First-principles data

When an N vacancy near the interface of SiO2 on the polar faces of Al0.25Ga0.75N (3.9 Å into the Al0.25Ga0.75N from interface 1, the metal face, (0001), of Al0.25Ga0.75N against SiO2, at a site bonded to 2 Al + 2 Ga) is calculated with HISS (remark: one site in one model; shallow levels aren't counted; includes a wider rearrangement of the stack), the stable charge with the Fermi level at the VBM of Al0.25Ga0.75N is 3 e and the stable charge with the Fermi level at the CBM of Al0.25Ga0.75N is -1 e.